Crystal & Space group & Theory & Formation energy [eV/atom] \\
\hline
Na3Ag2SbO6 & C2/m, #12 & r²SCAN & -1.25 \\
Ba3SrBe2O6 & P-3m1, #164 & r²SCAN & -2.81 \\
Sr2Pd6GaGe & C2/m, #12 & r²SCAN & -0.64 \\
La6Mg3Zn & P21/m, #11 & r²SCAN & -0.12 \\
Mn4Zn5Ga2 & P2/m, #10 & r²SCAN & -0.09 \\
Cs2PuCl5 & Pnma & r2SCAN+U & -2.41 \\
HfZrMnFe & F-43m, #216 & r²SCAN & -0.03 \\
K3Pm2YSe6 & C2/m & r2SCAN+rVV10 & -2.05 \\
Y2RhSn4 & Amm2, #38 & r²SCAN & -0.65 \\
K6Si2O7 & P21/c, #14 & r²SCAN & -2.37 \\
Cs2Co3FeF12 & R-3m, #166 & r2SCAN+U & -2.59 \\
Lu2OsPd & P4/mmm & r²SCAN & -0.69 \\
GaNb4Te6Se2 & Imm2, #44 & r2SCAN+rVV10 & -0.67 \\
ZrCo3Ga2 & P-3m1, #164 & r²SCAN & -0.32 \\
Y6CuBi2 & P-62m, #189 & r2SCAN+rVV10 & -0.59 \\
Ca3CuAu6Ge4 & Imm2, #44 & r²SCAN & -0.51 \\
V6Cr5Fe & Immm, #71 & r²SCAN & -0.02 \\
HfZrNb2Si2 & I4mm & r²SCAN & -0.77 \\
C15H14Cl2N2O2 & P-1, #2 & r2SCAN+rVV10 & -0.17 \\
La2Rh3Sb2 & I213 & r²SCAN & -0.94 \\
YAgZn & C2/m, #12 & r²SCAN & -0.35 \\
La2RhPt3P4 & P-4m2, #115 & r²SCAN & -1.15 \\
La6InGe2S14 & P3, #143 & r²SCAN & -1.83 \\
YbFe2O4 & C2/m, #12 & r2SCAN+U & -2.27 \\